AsTa (space group I4$_{1}$md), freestanding 1.17-nm-thick (001)-oriented thin film, thickness: 8 atomic layers, termination: asymmetric (Ta on top), top-side adsorbate: ordered F at 8.4 atoms/nm², temperature: 300 K, transport axis: in-plane <100> with the lower conductance
functional: r2SCAN
remark: not checked against measurements; for the clean film: a lower magnetic state may have been missed; for the clean film: magnetic here, unlike the bulk, perhaps spuriously
fraction of the adsorbate-free film's ballistic conductance along the same lattice direction: 0.786